Computed values

HSE06 (partly with r²SCAN force constants) + T-matrix and Boltzmann transport gives interstitial Li (Li$_{i}$) in Si (N$_{defect}$ = 1e20 cm^-3, charge state +1, free-carrier scattering omitted) (remark: the same calculation in r2SCAN missed its lab check on dopants that give free carriers) a lattice thermal conductivity (LTC) at T = 200 K of 253 W m-1 K-1, a lattice thermal conductivity (LTC) at T = 400 K of 105 W m-1 K-1 and a lattice thermal conductivity (LTC) at T = 600 K of 66.6 W m-1 K-1.

PBEsol (partly with r²SCAN force constants) + T-matrix and Boltzmann transport predicts that Si-site In (In$_{Si}$) in beta-Si$_{3}$N$_{4}$ (space group P6$_{3}$/m, #176) (charge state -1, free-carrier scattering neglected, defect concentration 1 × 10²⁰ cm⁻³, directionally averaged) (remark: the same calculation in r2SCAN missed its lab check on dopants that give free carriers; the defect's scattering is probably a little low; may not be converged in the phonon mesh; this method makes the pure crystal's conductivity far too high) has a lattice thermal conductivity (LTC) at T = 200 K of 68.3 W m-1 K-1, a lattice thermal conductivity (LTC) at T = 400 K of 44.1 W m-1 K-1 and a lattice thermal conductivity (LTC) at T = 600 K of 33.2 W m-1 K-1.

HSE06 (partly with r²SCAN force constants) + T-matrix and Boltzmann transport predicts that Bi on Al's site in wurtzite AlN (space group P63mc) (neutral, 1e20 defects/cm³, averaged over directions) (remark: the same calculation in r2SCAN missed its lab check) has a lattice thermal conductivity (LTC) at T = 200 K of 112 W m-1 K-1, a lattice thermal conductivity (LTC) at T = 400 K of 81.8 W m-1 K-1 and a lattice thermal conductivity (LTC) at T = 600 K of 63.1 W m-1 K-1.

HSE06 (partly with r²SCAN force constants) + T-matrix and Boltzmann transport gives Y on Ga's site in zinc-blende GaP (space group F-43m) (neutral, 1e20 defects/cm³) (remark: the same calculation in r2SCAN missed its lab check; from a small supercell, whose images affect the defect strongly) a lattice thermal conductivity (LTC) at T = 200 K of 50.5 W m-1 K-1, a lattice thermal conductivity (LTC) at T = 400 K of 28.1 W m-1 K-1 and a lattice thermal conductivity (LTC) at T = 600 K of 20.1 W m-1 K-1.

PBEsol (partly with r²SCAN force constants) + T-matrix and Boltzmann transport gives C-site Sc (Sc$_{C}$) in 4H-SiC (polytype 4H, h site, charge q = +1, relaxed off-site into a configuration resembling Sc_i–V_C, free-carrier scattering omitted, defect density 1e20/cm³, directional average) (remark: the same calculation in r2SCAN missed its lab check on dopants that give free carriers; the defect's scattering is probably a little low; from a small supercell, whose images affect the defect strongly) a lattice thermal conductivity (LTC) at T = 200 K of 280 W m-1 K-1, a lattice thermal conductivity (LTC) at T = 400 K of 119 W m-1 K-1 and a lattice thermal conductivity (LTC) at T = 600 K of 82.0 W m-1 K-1.

HSE06 (partly with r²SCAN force constants) + T-matrix and Boltzmann transport predicts that interstitial W in zinc-blende GeSi (space group F-43m) (ordered model, neutral, 1e20 defects/cm³) (remark: the same calculation in r2SCAN missed its lab check; from a small supercell, whose images affect the defect strongly; the real, disordered material conducts heat much less well) has a lattice thermal conductivity (LTC) at T = 200 K of 46.5 W m-1 K-1, a lattice thermal conductivity (LTC) at T = 400 K of 28.4 W m-1 K-1 and a lattice thermal conductivity (LTC) at T = 600 K of 22.1 W m-1 K-1.

HSE06 (partly with r²SCAN force constants) + T-matrix and Boltzmann transport predicts that V_Ga in ZnInGaO$_{4}$ (space group R3m, #160) (orientationally averaged, ordered configuration, 1×10²⁰ cm⁻³ defects in the -3 charge state, without scattering by free carriers) (remark: the same calculation in r2SCAN missed its lab check on dopants that give free carriers; the defect's scattering is probably a little low; the real, disordered material conducts heat much less well; a lower structure may have been missed; this charge state may not be the stable one) has a lattice thermal conductivity (LTC) at T = 200 K of 27.0 W m-1 K-1, a lattice thermal conductivity (LTC) at T = 400 K of 13.5 W m-1 K-1 and a lattice thermal conductivity (LTC) at T = 600 K of 9.19 W m-1 K-1.

r²SCAN + T-matrix and Boltzmann transport predicts that Ga-site Er (Er$_{Ga}$) in GaN (isotropic average, with 1e20 neutral defects per cm³) (remark: this method missed its lab check) has a lattice thermal conductivity (LTC) at T = 200 K of 132 W m-1 K-1, a lattice thermal conductivity (LTC) at T = 400 K of 80.8 W m-1 K-1 and a lattice thermal conductivity (LTC) at T = 600 K of 60.1 W m-1 K-1.

r²SCAN + T-matrix and Boltzmann transport gives interstitial C (C$_{i}$) in BN (space group F$\bar{4}$3m, #216) (defect charge +1, spin moment 1 μ$_{B}$, 1×10²⁰ defects per cm³, phonon-electron scattering not included) (remark: this method missed its lab check on dopants that give free carriers; the defect's scattering is probably a little low; leaves out scattering by the defect's spin or reorientation) a lattice thermal conductivity (LTC) at T = 200 K of 715 W m-1 K-1, a lattice thermal conductivity (LTC) at T = 400 K of 309 W m-1 K-1 and a lattice thermal conductivity (LTC) at T = 600 K of 249 W m-1 K-1.

PBEsol (partly with r²SCAN force constants) + T-matrix and Boltzmann transport gives Ga-site Er (Er$_{Ga}$) in monoclinic Ga$_{2}$O$_{3}$ (octahedral Ga site, neutral charge state, defect concentration 1 × 10²⁰ cm⁻³, directionally averaged) (remark: the same calculation in r2SCAN missed its lab check) a lattice thermal conductivity (LTC) at T = 200 K of 18.9 W m-1 K-1, a lattice thermal conductivity (LTC) at T = 400 K of 9.75 W m-1 K-1 and a lattice thermal conductivity (LTC) at T = 600 K of 6.72 W m-1 K-1.

r²SCAN + T-matrix and Boltzmann transport predicts that Sn-site Ta (Ta$_{Sn}$) in tetragonal rutile SnO$_{2}$ (charge state +1, free-carrier scattering neglected, defect concentration 1 × 10²⁰ cm⁻³, directionally averaged) (remark: this method missed its lab check on dopants that give free carriers; the defect's scattering is probably a little low) has a lattice thermal conductivity (LTC) at T = 200 K of 56.5 W m-1 K-1, a lattice thermal conductivity (LTC) at T = 400 K of 27.6 W m-1 K-1 and a lattice thermal conductivity (LTC) at T = 600 K of 18.4 W m-1 K-1.

PBEsol (partly with r²SCAN force constants) + T-matrix and Boltzmann transport gives In-site Ga (Ga$_{In}$) in InN (isotropic average, with 1e20 neutral defects per cm³) (remark: the same calculation in r2SCAN missed its lab check; the host's gap nearly or wholly closes in this functional) a lattice thermal conductivity (LTC) at T = 200 K of 112 W m-1 K-1, a lattice thermal conductivity (LTC) at T = 400 K of 54.1 W m-1 K-1 and a lattice thermal conductivity (LTC) at T = 600 K of 35.6 W m-1 K-1.

r²SCAN + T-matrix and Boltzmann transport gives Hf-site Si (Si$_{Hf}$) in monoclinic HfO$_{2}$ (charge state 0, optimized geometry with off-center Si, 1E20 defects/cc, directional average) (remark: this method missed its lab check; the host's anharmonic force constants fit less well than usual) a lattice thermal conductivity (LTC) at T = 200 K of 13.6 W m-1 K-1, a lattice thermal conductivity (LTC) at T = 400 K of 7.65 W m-1 K-1 and a lattice thermal conductivity (LTC) at T = 600 K of 5.51 W m-1 K-1.

HSE06 (partly with r²SCAN force constants) + T-matrix and Boltzmann transport predicts that a vacancy on In's site in zinc-blende InP (space group F-43m) (charge -3, no free-carrier scattering, 1e20 defects/cm³) (remark: the same calculation in r2SCAN missed its lab check on dopants that give free carriers; the defect's scattering is probably a little low; the change in the bonds probably reaches beyond the atoms calculated; from a small supercell, whose images affect the defect strongly; a lower structure may have been missed; this charge state may not be the stable one) has a lattice thermal conductivity (LTC) at T = 200 K of 21.9 W m-1 K-1, a lattice thermal conductivity (LTC) at T = 400 K of 13.7 W m-1 K-1 and a lattice thermal conductivity (LTC) at T = 600 K of 10.3 W m-1 K-1.

HSE06 (partly with r²SCAN force constants) + T-matrix and Boltzmann transport gives In-site Ti (Ti$_{In}$) in c-In$_{2}$O$_{3}$ (C2 site of the In sublattice, net charge +1, 1x10^20 defects per cm^3, ignoring scattering by free electrons and holes) (remark: the same calculation in r2SCAN missed its lab check on dopants that give free carriers; the defect's scattering is probably a little low) a lattice thermal conductivity (LTC) at T = 200 K of 20.0 W m-1 K-1, a lattice thermal conductivity (LTC) at T = 400 K of 8.87 W m-1 K-1 and a lattice thermal conductivity (LTC) at T = 600 K of 6.02 W m-1 K-1.

r²SCAN + T-matrix and Boltzmann transport predicts that B-site Ga (Ga$_{B}$) in c-BP (neutral defects at 1e20 cm⁻³) (remark: this method missed its lab check) has a lattice thermal conductivity (LTC) at T = 200 K of 263 W m-1 K-1, a lattice thermal conductivity (LTC) at T = 400 K of 126 W m-1 K-1 and a lattice thermal conductivity (LTC) at T = 600 K of 89.5 W m-1 K-1.

PBEsol (partly with r²SCAN force constants) + T-matrix and Boltzmann transport predicts that interstitial Si (Si$_{i}$) in InAs (N$_{defect}$ = 1e20 cm^-3, charge state +2, free-carrier scattering omitted) (remark: the same calculation in r2SCAN missed its lab check on dopants that give free carriers; the defect's scattering is probably a little low; the host's gap nearly or wholly closes in this functional) has a lattice thermal conductivity (LTC) at T = 200 K of 20.1 W m-1 K-1, a lattice thermal conductivity (LTC) at T = 400 K of 10.2 W m-1 K-1 and a lattice thermal conductivity (LTC) at T = 600 K of 6.66 W m-1 K-1.

HSE06 (partly with r²SCAN force constants) + T-matrix and Boltzmann transport predicts that Sc at a substitutional site (Sc$_{C}$) in C (space group Fd$\bar{3}$m, #227) (N$_{defect}$ = 1e20 cm^-3, charge state -1, free-carrier scattering omitted) (remark: the same calculation in r2SCAN missed its lab check on dopants that give free carriers; may not be converged in the phonon mesh; from a small supercell, whose images affect the defect strongly) has a lattice thermal conductivity (LTC) at T = 200 K of 679 W m-1 K-1, a lattice thermal conductivity (LTC) at T = 400 K of 461 W m-1 K-1 and a lattice thermal conductivity (LTC) at T = 600 K of 417 W m-1 K-1.

HSE06 (partly with r²SCAN force constants) + T-matrix and Boltzmann transport gives interstitial Na in zinc-blende GaAs (space group F-43m) (charge +1, no free-carrier scattering, 1e20 defects/cm³) (remark: the same calculation in r2SCAN missed its lab check on dopants that give free carriers; the defect's scattering is probably a little low) a lattice thermal conductivity (LTC) at T = 200 K of 50.7 W m-1 K-1, a lattice thermal conductivity (LTC) at T = 400 K of 26.0 W m-1 K-1 and a lattice thermal conductivity (LTC) at T = 600 K of 17.4 W m-1 K-1.

HSE06 (partly with r²SCAN force constants) + T-matrix and Boltzmann transport gives Sb-site H (H$_{Sb}$) in AlSb (q = -2, H relaxed off-site to a vacancy–interstitial-like geometry, no electron–phonon scattering, defect density 1e20 cm⁻³) (remark: the same calculation in r2SCAN missed its lab check on dopants that give free carriers; the defect's scattering is probably a little low; from a small supercell, whose images affect the defect strongly; rough, as an atom is too loosely held to be harmonic) a lattice thermal conductivity (LTC) at T = 200 K of 8.73 W m-1 K-1, a lattice thermal conductivity (LTC) at T = 400 K of 6.95 W m-1 K-1 and a lattice thermal conductivity (LTC) at T = 600 K of 5.83 W m-1 K-1.

PBEsol (partly with r²SCAN force constants) + T-matrix and Boltzmann transport predicts that Ge-site Sb (Sb$_{Ge}$) in rutile GeO$_{2}$ (space group P4$_{2}$/mnm, #136) (charge state +1, free-carrier scattering neglected, defect concentration 1 × 10²⁰ cm⁻³, directionally averaged) (remark: the same calculation in r2SCAN missed its lab check on dopants that give free carriers; the defect's scattering is probably a little low) has a lattice thermal conductivity (LTC) at T = 200 K of 67.6 W m-1 K-1, a lattice thermal conductivity (LTC) at T = 400 K of 29.2 W m-1 K-1 and a lattice thermal conductivity (LTC) at T = 600 K of 18.7 W m-1 K-1.

HSE06 (partly with r²SCAN force constants) + T-matrix and Boltzmann transport gives Sb-site Si (Si$_{Sb}$) in GaSb (N$_{defect}$ = 1e20 cm^-3, charge state -1, free-carrier scattering omitted) (remark: the same calculation in r2SCAN missed its lab check on dopants that give free carriers; the defect's scattering is probably a little low) a lattice thermal conductivity (LTC) at T = 200 K of 42.5 W m-1 K-1, a lattice thermal conductivity (LTC) at T = 400 K of 22.8 W m-1 K-1 and a lattice thermal conductivity (LTC) at T = 600 K of 15.2 W m-1 K-1.

r²SCAN + T-matrix and Boltzmann transport predicts that interstitial Zn (Zn$_{i}$) in AlAs (N$_{defect}$ = 1e20 cm^-3, charge state +2, free-carrier scattering omitted) (remark: this method missed its lab check on dopants that give free carriers; the defect's scattering is probably a little low) has a lattice thermal conductivity (LTC) at T = 200 K of 52.5 W m-1 K-1, a lattice thermal conductivity (LTC) at T = 400 K of 30.4 W m-1 K-1 and a lattice thermal conductivity (LTC) at T = 600 K of 22.1 W m-1 K-1.

HSE06 (partly with r²SCAN force constants) + T-matrix and Boltzmann transport predicts that O-site N (N$_{O}$) in bromellite (BeO) (defect conc. 1E20/cm³, zero charge, 1 unpaired e⁻, directional avg.) (remark: the same calculation in r2SCAN missed its lab check; leaves out scattering by the defect's spin or reorientation) has a lattice thermal conductivity (LTC) at T = 200 K of 313 W m-1 K-1, a lattice thermal conductivity (LTC) at T = 400 K of 173 W m-1 K-1 and a lattice thermal conductivity (LTC) at T = 600 K of 117 W m-1 K-1.